Calculated properties

compound  symmetry  case  functional  remark  result
LaF3 (0001) surface  -  ligand transfer F* + TiCl4 → Cl* + TiFCl3, which hands Cl to a top La atom (originally bonded to 9 F; already with 2 Cl in place of as many F), 1.33 nm² cell  RPBE//r2SCAN+rVV10  not checked against measurements; other bonds change too  net reaction energy including product desorption, relative to the separated reactants -0.09 eV; reaction energy from the separated reactants to the adsorbed products, before desorption 0.02 eV; E_des(product) -0.10 eV
hexagonal Re  No. 194  yttrium diffusion by exchange with a vacancy, on Re's site, paired with a vacancy of Re  optB86b-vdW on r2SCAN geometries  not checked against measurements  activation energy for migration in the [001] direction 2.03 eV; upper bound on the 3D migration barrier 2.06 eV; peak energy of the highest impurity–vacancy exchange step, measured from the most strongly bound impurity–vacancy pair 2.03 eV
trigonal Ta2C  No. 164  Au impurity, rich limits set by the pure elements or spontaneous vacancies, ignoring other compounds  r2SCAN  not checked against measurements  equilibrium interstitial diffusion activation energy Q in the Ta-rich limit, measured from its lowest-energy site 7.18 eV; equilibrium interstitial diffusion activation energy Q in the C-rich limit, measured from its lowest-energy site 8.28 eV
clean NiSi(010) surface (indexed in Pnma with b as the shortest axis)  -  Cl atom (bonded to Ta; Cl-Ta 2.35 Å) of intact adsorbed TaCl5, coverage 0.89 per nm²  RPBE ΔSCF on r2SCAN+rVV10 geometries  not checked against measurements; the thin slab distorts; the surface is metastable, as it has a lower form; at best metastable, as a reacted form is lower; a charge-transfer final state, so the main line may lie higher  ΔEB(Cl 2p3/2) + Φ(adsorbate-free surface), relative to the average over 5 Cl bonded to Ta in gaseous TaCl5 -3.17 eV